Calculations on a surface Cu atom (bonded to H and 9 Cu; level with the adsorbate-free surface's top heavy atom; one of 2 alike) beside the adsorbed product of the step C5H5* → C5H4* + H* (earlier: Cp is adsorbed alone) on Cu(111) (clean surface) (surface coverage 1.14 nm⁻²) with RPBE ΔSCF on r2SCAN+rVV10 geometries (remark: its lab check passed, but had no case like this; the product may have lower forms) yield a core-level Cu 2p3/2 binding energy (from the Fermi level, calibrated to one measured line) of 932.73 eV and a core-level Cu 2p3/2 binding-energy shift (relative to the substrate's own line) of -0.08 eV.